Simulation summary

Cu migration by the vacancy mechanism in Cu3PO4 (P-3m1) (charge: 1, path: the easiest that leads in all three directions) was studied in r²SCAN on a learned potential's paths, where its 3D migration barrier equals 0.75 eV.